rhombohedral magnesium fluorosilicate (R-3); r²SCAN; bulk modulus B0: 33 GPa
CuScSeS (P3m1); r²SCAN; bulk modulus B0: 84 GPa
orthorhombic ZnBe2Te3 (Imm2); r²SCAN; bulk modulus B0: 56 GPa
elpasolite Rb2NaScF6; r²SCAN; bulk modulus B0: 46 GPa